Simulation summary

Formula	Case	Functional	Remark	Result
a-Al₂O₃ with OH coverage of 7.2 nm⁻²	C atom (bonded to 3 H and C) of intact adsorbed HexSH, coverage 0.45 per nm²	HSE06 ΔSCF on r²SCAN+rVV10 geometries	its lab check passed, but had no case like this; one small patch, and a learned potential made the glass; the surface is metastable, as it has a lower form	EB(C 1s) (adsorbate-free surface E_vac = 0, calibrated to one experimental line) 289.42 eV
bare GaN (101̄0) substrate	C atom (in C5HF6O2; bonded to 3 F and C; C-F 1.34 to 1.35 Å, C-C 1.56 Å) of reacted hexafluoroacetylacetone (enol) (split into C5HF6O2 (on Ga and N) and H (on N)), coverage 1.01 per nm²	PBEsol ΔSCF on r²SCAN+rVV10 geometries	its lab check passed, but had no case like this; other products may be lower	EB(C 1s) (adsorbate-free surface E_vac = 0, calibrated to one experimental line) 296.35 eV
clean C54 TiSi₂(001) surface	C atom (in C2H6Al; bonded to 3 H and Al) of reacted AlHMe2 (split into C2H6Al (on Si and Ti) and H (on Si and Ti)), coverage 0.64 per nm²	RPBE ΔSCF on r²SCAN+rVV10 geometries	its lab check passed, but had no case like this; the thin slab distorts; the surface is metastable, as it has a lower form; other products may be lower	EB(C 1s) (EF = 0, calibrated to one experimental line) 284.13 eV
fluorinated wurtzite ZnO(10-10), with 11.9 F per nm²	C atom (in C5H7O2; bonded to H and 2 C) of reacted acetylacetone (enol) (split into C5H7O2 (on Zn) and H (on O)), coverage 0.75 per nm²	r²SCAN ΔSCF on r²SCAN+rVV10 geometries	its lab check passed, but had no case like this; the surface is metastable, as it has a lower form; other products may be lower	EB(C 1s) (adsorbate-free surface E_vac = 0, calibrated to one experimental line) 290.44 eV
β-Si3N4(0001) with 6.0 NH2 and 6.0 NH per nm²	C atom (in C8H20N3W; bonded to 3 H and C; one of 6 alike) of the adsorbed product of the step N-W(NtBu)2(NMe2)* + NH3 → N-W(NtBu)2(NH2)* + HNMe2 (earlier: W(NtBu)2(NMe2)2 binds at N-H and loses NMe2 as HNMe2), coverage 0.67 per nm²	HSE06 ΔSCF on r²SCAN+rVV10 geometries	its lab check passed, but had no case like this; the product may have lower forms	EB(C 1s) (adsorbate-free surface E_vac = 0, calibrated to one experimental line) 288.97 eV
Si(111), with one CH3 on each top Si atom	C atom (in C2H4; bonded to 2 H and C, and to Si of the surface) of reacted C2H4 (turned into C3H7 (with CH3 from the slab, on Si)), coverage 0.87 per nm²	r²SCAN ΔSCF on r²SCAN+rVV10 geometries	other products may be lower	EB(C 1s) (adsorbate-free surface E_vac = 0, calibrated to one experimental line) 288.01 eV
dried amorphous SiO2, with strained, exposed Si and 1.4 free OH per nm²	C atom (bonded to 2 H, N and C) of intact adsorbed (3-aminopropyl)triethoxysilane, coverage 0.69 per nm²	HSE06 ΔSCF on r²SCAN+rVV10 geometries	its lab check passed, but had no case like this; one small patch, and a learned potential made the glass; the surface is metastable, as it has a lower form	EB(C 1s) (adsorbate-free surface E_vac = 0, calibrated to one experimental line) 292.44 eV
Ru(0001) slab with H adatoms in threefold fcc sites at full monolayer coverage	C atom (bonded to 3 H and C; one of 2 alike) of intact adsorbed SiH3(NEt2), coverage 0.99 per nm²	PBEsol ΔSCF on r²SCAN+rVV10 geometries	its lab check passed, but had no case like this; the hole is probably overscreened in this small cell	EB(C 1s) (EF = 0, calibrated to one experimental line) 284.82 eV
F/a-HfO₂ at 6.7 F atoms nm⁻²	C atom (bonded to 3 H and In, and to Hf of the surface) of intact adsorbed InMe3, coverage 0.84 per nm²	HSE06 ΔSCF on r²SCAN+rVV10 geometries	its lab check passed, but had no case like this; one small patch, and a learned potential made the glass; the surface is metastable, as it has a lower form	EB(C 1s) (adsorbate-free surface E_vac = 0, calibrated to one experimental line) 289.30 eV
bare Rh(111)	C atom (bonded to 3 H and Si) of intact adsorbed SiMeCl3, coverage 1.01 per nm²	r²SCAN ΔSCF on r²SCAN+rVV10 geometries	its lab check passed, but had no case like this; at best metastable, as a reacted form is lower	EB(C 1s) (EF = 0, calibrated to one experimental line) 284.62 eV
distorted cubic TaN(100) without adsorbates	C atom (bonded to 3 H and N; C-N 1.44 Å; one of 7 alike) of intact adsorbed Sn(NMe2)4, coverage 0.65 per nm²	r²SCAN ΔSCF on r²SCAN+rVV10 geometries	its lab check passed, but had no case like this; the thin slab distorts; the surface is metastable, as it has a lower form; the slab is probably too thin, so it may be 0.4 eV off; at best metastable, as a reacted form is lower	EB(C 1s) (EF = 0, calibrated to one experimental line) 286.39 eV
AlN(101̄0) with one NH₂ on each surface Al atom and one H on each surface N atom	C atom (in C2H5Zn; bonded to 3 H and C) of the adsorbed product of the step N-H* + ZnEt2 → N-ZnEt* + C2H6, coverage 1.08 per nm²	r²SCAN ΔSCF on r²SCAN+rVV10 geometries	its lab check passed, but had no case like this; the product may have lower forms	EB(C 1s) (adsorbate-free surface E_vac = 0, calibrated to one experimental line) 289.18 eV
bare Cu₂O (111) substrate	C atom (in CH3O3S; bonded to 3 H and S) of reacted MeSO3H (split into CH3O3S (on Cu) and H (on O)), coverage 0.81 per nm²	PBEsol ΔSCF on r²SCAN+rVV10 geometries	its lab check passed, but had no case like this; another termination may be more stable; the surface is metastable, as it has a lower form; includes a rearrangement of the slab; other products may be lower; less sure, as electrons probably drifted into a level that the hole pulls down	EB(C 1s) (adsorbate-free surface E_vac = 0, calibrated to one experimental line) 290.88 eV
bare Si0.5Ge0.5(100), with buckled dimers (p(2×2))	C atom (bonded to 3 H and C; one of 2 alike) of intact adsorbed acetylacetone (enol), coverage 0.82 per nm²	HSE06 ΔSCF on r²SCAN+rVV10 geometries	one random arrangement of the alloy	EB(C 1s) (adsorbate-free surface E_vac = 0, calibrated to one experimental line) 289.59 eV
bare Cu(100)	C atom (in C6H16NSi; bonded to H, N and 2 C; one of 2 alike) of reacted SiH3(NiPr2) (split into C6H16NSi (on Cu) and H (on Cu)), coverage 0.99 per nm²	r²SCAN ΔSCF on r²SCAN+rVV10 geometries	its lab check passed, but had no case like this; other products may be lower; the hole is probably overscreened in this small cell	EB(C 1s) (EF = 0, calibrated to one experimental line) 285.57 eV
bare (112̄0) face of 4H-SiC	C atom (in C2H5S; bonded to 2 H, C and S) of reacted EtSH (split into C2H5S (on Si) and H (on C)), coverage 0.93 per nm²	r²SCAN ΔSCF on r²SCAN+rVV10 geometries	its lab check passed, but had no case like this; other products may be lower	EB(C 1s) (adsorbate-free surface E_vac = 0, calibrated to one experimental line) 290.12 eV; EB(C 1s) − EB(substrate C 1s) 2.31 eV; C 1s BE shift from the substrate line (initial-state part only) 1.34 eV; final-state term of ΔEB(C 1s) relative to the substrate peak 0.97 eV